First-principles data

Crystal & Space group & System & Theory & Remark & Result \\
\hline
rutile O$_2$Sn & P4$_2$/mnm & Pd on the Sn site ($\mathrm{Pd_{Sn}}$), charge 0, atom: Sn with 6 O at 2.05 to 2.07 Å, 3.2 Å from the defect & DFT (r2SCAN) & - & Bader charge of Sn (ground state) 2.57 e; change in the Bader charge of Sn (from the perfect crystal) -0.01 e \\
gaseous ReO2F2 & - & name: difluorodioxorhenium & ωB97M-V//ωB97X-D3(BJ) & - & Re 5d share of the orbital emptied by vertical ionization 57 %; F 2p share of the orbital emptied by vertical ionization 18 %; O 2p share of the orbital emptied by vertical ionization 15 %; Re 6s share of the orbital emptied by vertical ionization 6 %; root-mean-square radius of the orbital emptied by vertical ionization 1.4 Å \\
low-density amorphous InGaZnO$_4$ (5.24 g/cm³) & - & O atom (bonded to 2 In, 1 Ga and 1 Zn; to 1 In, 1 Ga and 1 Zn without the defect; 2.62 Å from the defect) at interstitial H (charge -1; as H on metal; nearest metals Ga at 1.5 Å, Ga at 2.8 Å, Zn at 3.0 Å, Ga at 3.1 Å and Zn at 3.7 Å) & LAK on r²SCAN geometries & such values missed their lab check; a learned potential made the glass; usually not the lowest form at this charge & quadrupole coupling C_Q of ¹⁷O 0.83 MHz \\
Y,Nb-codoped polar orthorhombic ZrO$_2$ (Pca2₁) with 6.25% Y and 6.25% Nb on the cation sites & - & zero external stress, single Zr$_{28}$Y$_2$Nb$_2$O$_{64}$ SQS cell, concerted ferroelectric switching by O migration across the cation layers via Pbcm & DFT (LDA) & not checked against measurements & switching barrier 125.0 meV per formula unit; energy of the reversed state relative to the start, with the dopants left in place 0.4 meV per formula unit; spontaneous polarization (half the charge switched along c) 66.1 μC/cm² \\
porous organosilicate glass (SiCOH) with two methyl groups to three Si (modelled as Si27C18O45H54) & - & one CH4 molecule, at one cell's bottleneck, centred 2.39 Å from the nearest atom of the undisturbed glass, closest contact H to O 2.29 Å & transition-state theory on r²SCAN+rVV10 & not checked against measurements; the glass is a bond-switching model; a lower path may be missing; the top is approximate, as no saddle converged; uncertain by an order of magnitude or more; a real film may be far more permeable & log10 of the permeability in mol/(m s Pa) (that cell's, dilute gas, 25 °C) -12.2; log10 of the permeability in mol/(m s Pa) (that cell's, dilute gas, 200 °C) -12.6; log10 of the permeability in mol/(m s Pa) (that cell's, dilute gas, 400 °C) -12.8 \\
AlH$_3$(a) → AlH$_2$(a) + H(a) on IrAl(110)-Al/Ir & - & - & RPBE//rev-vdW-DF2 & this method puts whole depositions too far uphill; a bond is so stretched that an adsorbate may be little more than its pieces & reaction energy (each species adsorbed separately) -0.21 eV \\
rhombohedral AlLaO$_3$ & R$\bar{3}$c & H-vacancy pair ($\mathrm{H_{i}}$–$\mathrm{V_{O}}$), charge +1, C2 symmetry, atom: the defect's H, with 2 Al and 2 La as neighbours & DFT (r2SCAN) & the H fills the vacancy & single-atom (Einstein) wavenumber (stiffest axis, with all other atoms held) 1150 cm-1; single-atom (Einstein) wavenumber (middle axis, with all other atoms held) 989 cm-1; single-atom (Einstein) wavenumber (softest axis, with all other atoms held) 939 cm-1 \\
4H-CSi & - & Pd on the Si site ($\mathrm{Pd_{Si}}$), hexagonal Si site, spin moment 1 μB in charge state +1 and 2 μB in charge state 0 & HISS & such values missed their lab check & relaxation energy (charge +1, from the geometry of charge 0) 0.31 eV; Huang Rhys factor (charge +1, from the geometry of charge 0) 4.9; effective phonon energy (charge +1, along the +1/0 configuration coordinate) 53 meV; relaxation energy (charge 0, from the geometry of charge +1) 0.33 eV; Huang Rhys factor (charge 0, from the geometry of charge +1) 5.1; effective phonon energy (charge 0, along the +1/0 configuration coordinate) 56 meV \\
aqueous conversion of [VO(C6H5O2)(OH)2] (tetrahedral, singlet, ligand bound by 1 phenolic O, protonated at phenolic O) to [VO(C6H5O2)(OH)2(H2O)] (trigonal bipyramidal, singlet, ligand bound by 1 phenolic O, protonated at phenolic O) & - & balanced by liquid water; ligand, in any protonation state: catecholate & PBE0-D3(BJ)/SMD//B3LYP-D4 with no outer waters & not checked against measurements & standard Gibbs energy change at 25 °C 9.6 kJ/mol \\
gaseous NCl2 & - & name: nitrogen dichloride & binary-encounter-Bethe (BEB) theory on Hartree-Fock orbitals with an ωB97M-V threshold & not checked against measurements & peak total electron-impact ionization cross section 7.53 Å²; electron energy at the peak of the ionization cross section 76 eV \\
AlH(CH$_3$)$_2$Cl* → AlH(CH$_3$)$_2$* + Cl* on the Al-terminated Al$_3$Ti(110) surface & - & - & rev-vdW-DF2 & this method puts whole depositions too far uphill & reaction energy (each species adsorbed separately) 0.12 eV \\
freestanding HfO$_2$ membrane with (100) faces and 2 cation layers, derived from the polar oIII polymorph (Pca2_1) & - & P ∥ c, 2 H$_2$O(ads) per face, 25 Å² cell & r²SCAN+rVV10 & not checked against measurements; sensitive to the arrangement of H; the k-mesh can miss a band edge & electron affinity (from the bulk band edge, mean of both faces) 1.11 eV \\
low quartz (O$_2$Si) & - & Sc on the Si site ($\mathrm{Sc_{Si}}$), charge +1, spin 1, about C1 symmetry, nucleus: Sc with 5 O at 1.85 to 2.32 Å, part of the defect, 3.27 Å from the atom with the most spin & DD-PBE0 on HSE06 geometries & transition-metal guests' couplings missed their lab check; a lower, rearranged state exists & isotropic ⁴⁵Sc hyperfine coupling a -9.29 MHz; axial ⁴⁵Sc hyperfine coupling b (A∥ = a + 2b) -0.28 MHz \\
bare WC(0001), ending in W & - & etch step NF3(g) → F (on 3 W) + NF2 (on 1 W) (NF3 breaking its N-F bond), 0.88 nm² slab cell & RPBE//r²SCAN+rVV10 & not checked against measurements & adsorption energy before reaction (negative if bound) 0.15 eV; reaction energy (from the separated reactants to the product) -3.00 eV \\
Rh & Fm-3m & S migration by the interstitial mechanism, at the highest saddle for diffusion in three dimensions, S next to 4 Rh & DFT (r2SCAN) & - & shortest S-Rh distance 2.03 Å; distance of S from the nearest ideal Rh site 1.55 Å; length of S's hop 1.64 Å \\
reaction N2H4* → 2 NH2* on Ru(0001) precovered with 1.9 (EtCp) per nm² & - & slab cell with a surface area of 1.59 nm² & harmonic transition-state theory on r²SCAN+rVV10//rev-vdW-DF2 & the same calculation in rev-vdW-DF2 missed its lab check on clean surfaces' barriers & log10 of the forward rate constant in s⁻¹ (200 °C) 10.2; log10 of the forward rate constant in s⁻¹ (300 °C) 10.7; log10 of the forward rate constant in s⁻¹ (400 °C) 11.1; log10 of the backward rate constant in s⁻¹ (300 °C, per site at unit coverages) -6.9 \\